DFT results

r²SCAN+U gives LaCr<sub>4</sub>Am<sub>3</sub>O<sub>12</sub> (No. 6) a La 5d electron count per atom (filled states) of 1.2, a La 5d-band center vs. VBM (occupied states) of -4.66 eV, a La 4f electron count per atom (filled states) of 0.2, a La 4f-band center vs. VBM (occupied states) of -3.51 eV, a Cr 3d electron count per atom (filled states) of 4.1 and a Cr 3d-band center vs. VBM (occupied states) of -3.28 eV. DFT (r2SCAN) gives Sc<sub>2</sub>HfAlN (No. 123) a Sc 3d electron count per atom (filled states) of 1.8, a normalized first moment of the occupied Sc 3d projected density of states about E<sub>F</sub> of -2.35 eV, a Hf 5d electron count per atom (filled states) of 2.9, a normalized first moment of the occupied Hf 5d projected density of states about E<sub>F</sub> of -2.60 eV, an Al 3p electron count per atom (filled states) of 2.6 and a normalized first moment of the occupied Al 3p projected density of states about E<sub>F</sub> of -2.36 eV. r²SCAN+rVV10 gives C<sub>2</sub>H<sub>6</sub>N<sub>6</sub>O<sub>2</sub> (No. 9) a C 2p electron count per atom (filled states) of 2.2, a C 2p-band center vs. VBM (occupied states) of -5.47 eV, a H 1s electron count per atom (filled states) of 0.5, a H 1s-band center vs. VBM (occupied states) of -7.49 eV, an O 2p electron count per atom (filled states) of 4.5 and an O 2p-band center vs. VBM (occupied states) of -3.40 eV. DFT (r2SCAN) gives ScRuPdSn (F-43m) a Sn 5s electron count per atom (filled states) of 1.3, a normalized first moment of the occupied Sn 5s projected density of states about E<sub>F</sub> of -8.68 eV, a Sn 5p electron count per atom (filled states) of 2.8 and a normalized first moment of the occupied Sn 5p projected density of states about E<sub>F</sub> of -4.00 eV. r²SCAN+rVV10 predicts that SrSAt (C2/m) has a S 3p electron count per atom (filled states) of 4.9, a S 3p-band center vs. VBM (occupied states) of -2.44 eV, an At 6p electron count per atom (filled states) of 5.7 and an At 6p-band center vs. VBM (occupied states) of -1.07 eV. DFT (r2SCAN) predicts that K<sub>2</sub>Al<sub>2</sub>O(OH)<sub>6</sub> (No. 41) has a K 3p electron count per atom (filled states) of 6.0, a K 3p-band center vs. VBM (occupied states) of -10.90 eV, an Al 3p electron count per atom (filled states) of 0.7, an Al 3p-band center vs. VBM (occupied states) of -2.89 eV, an O 2p electron count per atom (filled states) of 5.2 and an O 2p-band center vs. VBM (occupied states) of -1.98 eV. r²SCAN+rVV10 gives BaPa<sub>2</sub>Se<sub>5</sub> (No. 140) a Ba 5p electron count per atom (filled states) of 6.0, a normalized first moment of the occupied Ba 5p projected density of states about E<sub>F</sub> of -13.93 eV, a Pa 6d electron count per atom (filled states) of 2.6, a Pa 5f electron count per atom (filled states) of 1.7, a normalized first moment of the occupied Pa 5f projected density of states about E<sub>F</sub> of -1.69 eV and a Se 4p electron count per atom (filled states) of 4.5. r²SCAN+rVV10 predicts that K<sub>2</sub>NpPuS<sub>4</sub> (No. 10) has a K 3p electron count per atom (filled states) of 6.0, a K 3p-band center vs. VBM (occupied states) of -14.60 eV, a Np 6d electron count per atom (filled states) of 1.9, a Np 5f electron count per atom (filled states) of 4.2, a Np 5f-band center vs. VBM (occupied states) of -0.75 eV and a Pu 6d electron count per atom (filled states) of 2.0. DFT (r2SCAN) gives Sr<sub>2</sub>PdSi<sub>2</sub> (No. 12) a Pd 4d electron count per atom (filled states) of 9.5, a normalized first moment of the occupied Pd 4d projected density of states about E<sub>F</sub> of -3.22 eV, a Si 3p electron count per atom (filled states) of 3.5 and a normalized first moment of the occupied Si 3p projected density of states about E<sub>F</sub> of -2.18 eV. DFT (r2SCAN) gives Ac3Al4Sn2 (C2/m) an Ac 6d electron count per atom (filled states) of 2.2, a normalized first moment of the occupied Ac 6d projected density of states about E<sub>F</sub> of -2.01 eV, an Ac 5f electron count per atom (filled states) of 0.3, a normalized first moment of the occupied Ac 5f projected density of states about E<sub>F</sub> of -3.03 eV, an Al 3p electron count per atom (filled states) of 2.2 and a normalized first moment of the occupied Al 3p projected density of states about E<sub>F</sub> of -2.77 eV. DFT (r2SCAN) gives Sr<sub>2</sub>LaMg<sub>2</sub>In<sub>2</sub> (No. 166) an In 5p electron count per atom (filled states) of 3.3 and a normalized first moment of the occupied In 5p projected density of states about E<sub>F</sub> of -1.54 eV. r²SCAN+rVV10 gives C28H20CuN6O8S2 (P-1) a N 2p electron count per atom (filled states) of 3.2, a N 2p-band center vs. VBM (occupied states) of -6.20 eV, a H 1s electron count per atom (filled states) of 0.6, a H 1s-band center vs. VBM (occupied states) of -6.55 eV, a S 3p electron count per atom (filled states) of 3.8 and a S 3p-band center vs. VBM (occupied states) of -3.56 eV. DFT (r2SCAN) predicts that Cu<sub>18</sub>Ga (No. 148) has a Cu 3d electron count per atom (filled states) of 9.8, a normalized first moment of the occupied Cu 3d projected density of states about E<sub>F</sub> of -3.10 eV, a Ga 4s electron count per atom (filled states) of 1.4, a normalized first moment of the occupied Ga 4s projected density of states about E<sub>F</sub> of -7.34 eV, a Ga 4p electron count per atom (filled states) of 3.0 and a normalized first moment of the occupied Ga 4p projected density of states about E<sub>F</sub> of -4.22 eV. DFT (r2SCAN) gives La<sub>4</sub>PtAl<sub>12</sub> (No. 229) an Al 3p electron count per atom (filled states) of 2.0 and a normalized first moment of the occupied Al 3p projected density of states about E<sub>F</sub> of -3.00 eV. DFT (r2SCAN) predicts that MnNi₂AgN (P4/mmm, no. 123) has a N 2p electron count per atom (filled states) of 4.4 and a normalized first moment of the occupied N 2p projected density of states about E<sub>F</sub> of -6.17 eV. DFT (r2SCAN) gives Pa2Pu3ZrN6 (C2/m) a Pu 5f electron count per atom (filled states) of 5.2, a normalized first moment of the occupied Pu 5f projected density of states about E<sub>F</sub> of -1.23 eV, a Zr 4d electron count per atom (filled states) of 2.2, a normalized first moment of the occupied Zr 4d projected density of states about E<sub>F</sub> of -3.35 eV, a N 2p electron count per atom (filled states) of 3.8 and a normalized first moment of the occupied N 2p projected density of states about E<sub>F</sub> of -3.97 eV. r²SCAN+U predicts that Sm<sub>2</sub>Cu(SO<sub>4</sub>)<sub>2</sub>(TeO<sub>3</sub>)<sub>2</sub> (No. 2) has a Sm 5d electron count per atom (filled states) of 1.1, a Sm 5d-band center vs. VBM (occupied states) of -3.51 eV, a Cu 3d electron count per atom (filled states) of 9.2, a Cu 3d-band center vs. VBM (occupied states) of -2.89 eV, a Te 5s electron count per atom (filled states) of 1.4 and a Te 5s-band center vs. VBM (occupied states) of -7.81 eV. DFT (r2SCAN) gives Ca<sub>4</sub>ZrNb<sub>3</sub>N<sub>8</sub> (No. 166) a Zr 4d electron count per atom (filled states) of 2.2, a normalized first moment of the occupied Zr 4d projected density of states about E<sub>F</sub> of -4.56 eV, a Nb 4d electron count per atom (filled states) of 3.1, a normalized first moment of the occupied Nb 4d projected density of states about E<sub>F</sub> of -4.45 eV, a N 2p electron count per atom (filled states) of 4.3 and a normalized first moment of the occupied N 2p projected density of states about E<sub>F</sub> of -4.21 eV. DFT (r2SCAN) gives Hf<sub>5</sub>Rh<sub>2</sub>In<sub>4</sub> (No. 55) a Hf 5d electron count per atom (filled states) of 3.0, a normalized first moment of the occupied Hf 5d projected density of states about E<sub>F</sub> of -2.43 eV, a Rh 4d electron count per atom (filled states) of 8.3, a normalized first moment of the occupied Rh 4d projected density of states about E<sub>F</sub> of -3.38 eV, an In 5s electron count per atom (filled states) of 1.0 and a normalized first moment of the occupied In 5s projected density of states about E<sub>F</sub> of -6.52 eV. DFT (r2SCAN) predicts that CaSiB (P-6m2) has a Si 3p electron count per atom (filled states) of 3.0, a normalized first moment of the occupied Si 3p projected density of states about E<sub>F</sub> of -4.00 eV, a B 2p electron count per atom (filled states) of 3.1 and a normalized first moment of the occupied B 2p projected density of states about E<sub>F</sub> of -3.75 eV. DFT (r2SCAN) predicts that yttrium oxysulfate (Y<sub>2</sub>O<sub>2</sub>(SO<sub>4</sub>)) (No. 15) has an Y 4d electron count per atom (filled states) of 1.2, an Y 4d-band center vs. VBM (occupied states) of -2.22 eV, a S 3p electron count per atom (filled states) of 1.2, a S 3p-band center vs. VBM (occupied states) of -6.96 eV, an O 2p electron count per atom (filled states) of 4.9 and an O 2p-band center vs. VBM (occupied states) of -2.68 eV. r²SCAN+rVV10 predicts that Ca2La3YTe6 (C2/m) has a La 5d electron count per atom (filled states) of 2.2, a La 4f electron count per atom (filled states) of 0.2, a normalized first moment of the occupied La 4f projected density of states about E<sub>F</sub> of -2.24 eV, an Y 4d electron count per atom (filled states) of 2.2, a Te 5s electron count per atom (filled states) of 1.7 and a normalized first moment of the occupied Te 5s projected density of states about E<sub>F</sub> of -12.36 eV. r²SCAN+rVV10 predicts that Ba<sub>2</sub>CaSe<sub>3</sub> (No. 70) has a Ba 5p electron count per atom (filled states) of 6.0, a Ba 5p-band center vs. VBM (occupied states) of -11.97 eV, a Se 4p electron count per atom (filled states) of 5.4 and a Se 4p-band center vs. VBM (occupied states) of -1.05 eV. DFT (r2SCAN) gives Ba<sub>2</sub>CaPt<sub>4</sub>Ga<sub>3</sub> (No. 115) a Ba 5p electron count per atom (filled states) of 5.9, a normalized first moment of the occupied Ba 5p projected density of states about E<sub>F</sub> of -13.59 eV, a Pt 5d electron count per atom (filled states) of 9.2, a normalized first moment of the occupied Pt 5d projected density of states about E<sub>F</sub> of -3.24 eV, a Ga 4s electron count per atom (filled states) of 1.4 and a normalized first moment of the occupied Ga 4s projected density of states about E<sub>F</sub> of -6.51 eV. DFT (r2SCAN) predicts that TiTaVIr (No. 47) has an Ir 5d electron count per atom (filled states) of 7.8 and a normalized first moment of the occupied Ir 5d projected density of states about E<sub>F</sub> of -4.03 eV. DFT (r2SCAN) gives FeNiGaAl (F-43m) a Fe 3d electron count per atom (filled states) of 7.0, a normalized first moment of the occupied Fe 3d projected density of states about E<sub>F</sub> of -1.75 eV, a Ni 3d electron count per atom (filled states) of 8.9, a normalized first moment of the occupied Ni 3d projected density of states about E<sub>F</sub> of -2.19 eV, a Ga 4s electron count per atom (filled states) of 1.1 and a normalized first moment of the occupied Ga 4s projected density of states about E<sub>F</sub> of -7.73 eV. r²SCAN+rVV10 gives C15H18F2O4 (P21) a C 2p electron count per atom (filled states) of 2.8, a C 2p-band center vs. VBM (occupied states) of -4.67 eV, a H 1s electron count per atom (filled states) of 0.7, a H 1s-band center vs. VBM (occupied states) of -5.09 eV, an O 2p electron count per atom (filled states) of 4.6 and an O 2p-band center vs. VBM (occupied states) of -3.74 eV. DFT (r2SCAN) predicts that Ta<sub>2</sub>Nb<sub>5</sub>Mo (No. 139) has a Ta 5d electron count per atom (filled states) of 3.9, a normalized first moment of the occupied Ta 5d projected density of states about E<sub>F</sub> of -1.68 eV, a Nb 4d electron count per atom (filled states) of 4.3, a normalized first moment of the occupied Nb 4d projected density of states about E<sub>F</sub> of -1.76 eV, a Mo 4d electron count per atom (filled states) of 5.3 and a normalized first moment of the occupied Mo 4d projected density of states about E<sub>F</sub> of -1.83 eV. DFT (r2SCAN) gives CsKHfO<sub>3</sub> (No. 63) an O 2p electron count per atom (filled states) of 5.1 and an O 2p-band center vs. VBM (occupied states) of -1.28 eV. DFT (r2SCAN) gives Ho<sub>5</sub>S<sub>7</sub> (No. 12) a Ho 5d electron count per atom (filled states) of 1.9, a S 3p electron count per atom (filled states) of 4.7 and a normalized first moment of the occupied S 3p projected density of states about E<sub>F</sub> of -4.51 eV. DFT (r2SCAN) gives Y<sub>2</sub>Ag<sub>2</sub>Sn<sub>3</sub> (No. 63) an Y 4d electron count per atom (filled states) of 2.1, a normalized first moment of the occupied Y 4d projected density of states about E<sub>F</sub> of -2.37 eV, an Ag 4d electron count per atom (filled states) of 9.8, a normalized first moment of the occupied Ag 4d projected density of states about E<sub>F</sub> of -5.70 eV, a Sn 5s electron count per atom (filled states) of 1.4 and a normalized first moment of the occupied Sn 5s projected density of states about E<sub>F</sub> of -8.07 eV. r²SCAN+U predicts that CaCrF<sub>6</sub> (No. 148) has a Cr 3d electron count per atom (filled states) of 3.6, a Cr 3d-band center vs. VBM (occupied states) of -3.29 eV, a F 2p electron count per atom (filled states) of 5.6 and a F 2p-band center vs. VBM (occupied states) of -2.93 eV.